reaction Ru(C2H5)Cp(CO)2* → RuCp(CO)2* + C2H5* on Ru(10-15) by rev-vdW-DF2 → Ru–C distance in the transition state, breaking bond 2.73 Å, rigid-slab imaginary frequency at the first-order saddle point, given as a positive number 397 cm^-1, net Bader charge of the adsorbate at the transition state -0.93 e, ΔE_ZPE‡ for the forward reaction 0.00 eV
TiF4 on the bare iridium (111) surface, molecularly adsorbed at 0.98 per nm² by vdW-DF2 → shortest interfacial Ti-Ir bond, adsorbate Ti to substrate Ir 2.56 Å
an isolated pair of neutral Fe and Se atoms, lowest electronic state found, head-on collision, by centre-of-mass energy by scalar-relativistic r²SCAN (remark: not checked against measurements) → turning-point distance for a collision energy of 1 eV 1.648 Å, turning-point distance for a collision energy of 3 eV 1.584 Å, turning-point distance for a collision energy of 10 eV 1.444 Å, turning-point distance for a collision energy of 30 eV 1.249 Å, turning-point distance for a collision energy of 100 eV 1.003 Å, turning-point distance for a collision energy of 300 eV 0.787 Å
clean Cu(111), N atom (in C6H18N3Ti; bonded to 2 C and Ti; one of 3 alike) of the adsorbed product of the step Ti(NMe2)4 → Ti(NMe2)3* + NMe2*, adsorption density 1.14 nm⁻² by RPBE ΔSCF on r²SCAN+rVV10 geometries (remark: not checked against measurements; the product may have lower forms) → N 1s binding energy shift with respect to N bound to 2 C and one Ti in gas-phase TDMAT (work function of the adsorbate-free surface added) -0.07 eV
Si-terminated MnP-type RhSi(011) with one Si atom replaced by Ge at a depth of 4.2 Å, lattice parameters b < a < c by rev-vdW-DF2 → z(Ge) − z(top atoms of clean surface) -4.22 Å, Ge offset from the lattice site 0.03 Å, nearest Ge–Rh separation 2.46 Å, nearest Ge–Si separation 2.70 Å, AIM atomic charge q_Ge 0.41 e, largest atomic displacement in the host lattice 0.08 Å
amorphous Al2O3 with 7.2 OH per nm², reaction O-H* + Ru(cymene)(chd) → O-Ru(cymene)(chd·H)* (Ru(cymene)(chd) = (1,3-cyclohexadiene)(p-cymene)ruthenium), 1.11 nm² cell by HSE06-D3(BJ)//r²SCAN+rVV10 (remark: r2SCAN+rVV10 missed its lab check on barriers; a lower path may exist; crowded by its periodic images; includes a surface proton's move; one patch of a glass that a learned potential made; the saddle may be that of another motion; the slab has a lower form) → ΔE‡ (from the adsorbed state) 1.11 eV
tetragonal GeO2, defect pair of a substitutional fluorine impurity at the oxygen site and a vacancy on the oxygen sublattice, most stable geometry for each charge state by HSE06 (remark: the supercell may bias an open shell's anisotropy; not checked against measurements) → biaxial strain coefficient of the formation energy, (001) plane, tensile strain positive, charge state q = 0 -281 meV/%, strain derivative of the defect formation energy under uniaxial tension along [100], charge state 0 -77 meV/%
bare Pt(111), reaction HfCpCl3 → Hf(C5H5)Cl2* + Cl* (HfCpCl3 = trichloro(cyclopentadienyl)hafnium), 1.07 nm² cell by r²SCAN+rVV10 (remark: this method missed its lab check on barriers; its electronic state is in doubt) → ΔE‡ (from the adsorbed state) 0.22 eV, saddle-point energy relative to the isolated reactants -1.78 eV
ion-pair production in the gas phase (e + SiFI3 → SiI3⁺ + F⁻ + e) by ωB97M-V//ωB97X-D3(BJ) (remark: not checked against measurements) → E_th (thermochemical, 0 K) 10.07 eV
a-SiO2 with a surface OH coverage of 4.1 per nm², trichloro(cyclopentadienyl)hafnium adsorbed on a full inhibitor layer of bis(dimethylamino)dimethylsilane (bound by SiMe2(NMe2)2 + H* → SiC4H12N* + C2H7N; 2.1 per nm²), less one molecule per cell,, in-plane cell area 1.45 nm², pressure of the gas 10 Pa by transition-state theory on ωB97M-V//r²SCAN+rVV10 (remark: not checked against measurements; one patch of a glass that a learned potential made; the reference layer relaxed to a lower form; the slab has a lower form; with estimated vibrations) → log₁₀ of the equilibrium fractional surface coverage of the undissociated molecule at 250 °C, reactions excluded -7.0
H2O/2OH defect from one additional water molecule in amorphous In-Ga-Zn-O (cation composition 5:1:6), at a site beside a void where it rests at charge 0 as two hydroxyls, with O bonded to In at 2.16 Å, In at 2.23 Å, Zn at 2.42 Å, and O bonded to In at 2.17 Å, Zn at 2.19 Å, In at 2.25 Å by r²SCAN (remark: a learned potential made the glass; not checked against measurements, and a related check on crystals missed; one site in one model; includes a lasting rearrangement of the glass) → energy of two hydroxyls relative to the intact molecule -0.86 eV
reaction cyclo[CH2CH2CH2CH2CH]* → cyclo[CH2CH2CH2CHCH]* + H* on Si-terminated HfSi(210) (axes b < c < a) by harmonic transition-state theory on RPBE//rev-vdW-DF2 → log10(k_f/s⁻¹) at 200 °C 9.8, log10(k_f/s⁻¹) at 300 °C 10.4, log10(k_f/s⁻¹) at 400 °C 10.8, log10(k_rev/s⁻¹) at 300 °C, per site at unit coverages 8.6
bare Si(100) in the p(2×2) buckled-dimer reconstruction, N atom (bonded to H and 2 C) of intact adsorbed pyrrole, adsorption density 0.85 nm⁻² by r²SCAN ΔSCF on r²SCAN+rVV10 geometries (remark: not checked against measurements) → core-level N 1s binding-energy shift (relative to N bonded to H and 2 C in gaseous pyrrole) -2.56 eV, initial-state part of the N 1s shift (relative to N bonded to H and 2 C in gaseous pyrrole) -0.29 eV, final-state (screening) part of the N 1s shift (relative to N bonded to H and 2 C in gaseous pyrrole) -2.27 eV
aqueous cleavage of the Si-H bond of Si(OH)-H on an edge of a ten-atom cage cut from silicon and capped with H, as on a (100) face (a cluster model of silicon) by F⁻, extra explicit waters: 3, etchant: 1 M, mechanism: associative by PBE0-D3(BJ)/SMD//B3LYP-D4 (remark: this method missed its lab check; the change with temperature is unreliable) → log10 k (Eyring, per bond, k in s⁻¹, 80 °C, 1 M etchant) -0.8
bare C54 TiSi2(001) surface, HfCl4 adsorbed on a full inhibitor layer of (dimethylamino)trimethylsilane (bound by SiMe3(NMe2) → SiC3H9* + C2H6N*; 1.3 per nm²), surface cell area 1.57 nm² by r²SCAN+rVV10 (remark: it binds more strongly between the inhibitors; the slab has a lower form) → closest Cl···Ti contact, Cl of the molecule to Ti of the surface 2.72 Å, smallest separation between an Hf atom of the molecule and an C atom of an inhibitor 2.62 Å, height of the precursor Hf atom above the topmost heavy atom of the undisturbed layer 1.3 Å, q_Bader of the adsorbed molecule -0.15 e
indium gallium oxide (amorphous, 1 In per 2 Ga), O atom (bonded to 2 In and 1 Ga; 2.72 Å from the defect) at an O vacancy holding one H (charge +1; as H on metal; the missing O was bonded to 4 In; nearest metals In at 2.1 Å, In at 2.2 Å, In at 2.3 Å, Ga at 3.3 Å and In at 3.6 Å) by r²SCAN (remark: not checked against measurements; a learned potential made the glass; without the cell's charged background, about 0.2 eV higher per unit of positive charge; with the core hole its sign may differ) → initial-state contribution to the O 1s binding energy shift from the average over O atoms in the defect-free film 0.14 eV, initial-state O 1s core-level binding energy shift relative to the same atom in the defect-free structure 0.16 eV
addition channel of the gas-phase MoO2F2 + Si2H6 reaction leading to MoO(SiH3O)(SiH3)F2 by PW6B95-D3(BJ)//ωB97X-D3(BJ) (remark: not checked against measurements) → ΔH‡(298 K) relative to separated reactants on the singlet surface 100.3 kJ/mol
aq. reaction producing SiHF(SiH3)2 + H2O from HF + SiH(OH)(SiH3)2, non-ionized species at 1 mol·L⁻¹ in pure water, solvent not modeled explicitly by ωB97M-V/C-PCM//B3LYP-D4 (remark: checked against only a few measurements) → ΔG at 25 °C -29.2 kJ/mol
4H-SiC (P63mc), Hf on C's site, 4H polytype, hexagonal (h) C site, charge +2, Hf relaxed off the site, like an interstitial beside a vacancy by r²SCAN → off-centre shift of hafnium relative to the lattice site 1.50 Å
2H-MoS2 (P63/mmc), defect pair of a substitutional oxygen impurity at the sulfur site and a hydrogen interstitial, 2H polytype, at the measured lattice, charge +1, atom: S with 3 Mo at 2.39 to 2.41 Å, 4.2 Å from the defect by HSE06 ΔSCF on r²SCAN geometries (remark: such values missed their lab check, which had only other elements) → S 2p core-level binding energy shift from the defect-free crystal 0.44 eV
the reaction SiCl2OCH3* → SiClOCH3* + Cl* on Si-terminated NbSi2(10-12) by harmonic transition-state theory on optB88-vdW//rev-vdW-DF2 (remark: the same calculation in rev-vdW-DF2 missed its lab check on barriers; the surface itself rearranges) → log10(k_f/s⁻¹) at 200 °C 7.7, log10(k_f/s⁻¹) at 300 °C 8.4, log10(k_f/s⁻¹) at 400 °C 8.9, log10(k_rev/s⁻¹) at 300 °C, per site at unit coverages 8.0
Nb5Pd4P4 (I4/m), r2SCAN structure by LAK → ballistic conductance per unit area across the (001) plane 0.334 ×10¹⁵ S/m², ballistic conductance per unit area across the (100) plane 0.315 ×10¹⁵ S/m², ballistic conductance per unit area across the (110) plane 0.316 ×10¹⁵ S/m², ballistic conductance per unit area across the (101) plane 0.332 ×10¹⁵ S/m², ballistic conductance per unit area across the (111) plane 0.328 ×10¹⁵ S/m²
O_ad on free-standing ML WSi2N4 by HSE06 (remark: such values missed their lab check) → ε(+/0) − E_v -0.40 eV, E_c − ε(+/0) 3.04 eV, vacuum-referenced (+1/0) charge transition level -5.88 eV, ε(0/-) − E_v 0.55 eV, E_c − ε(0/-) 2.09 eV, vacuum-referenced (0/-1) charge transition level -4.93 eV
wurtzite GaN (P63mc), gallium-on-nitrogen antisite defect, charge -1, spin 1/2, about Cs symmetry, nucleus: N with 4 Ga at 1.92 to 1.96 Å, 3.28 Å from the atom with the most spin, mean of 4 alike by HSE06 → isotropic ¹⁴N hfcc 17.0 MHz, dipolar hyperfine coupling T of ¹⁴N (A∥ = A_iso + 2T) 2.59 MHz, quadrupolar coupling constant C_Q for nitrogen-14 -0.52 MHz, electric field gradient asymmetry parameter 0.68, Voronoi spin population of the atom 0.054 electrons, N_s↑ − N_s↓ in the atom's PAW sphere 0.006 electrons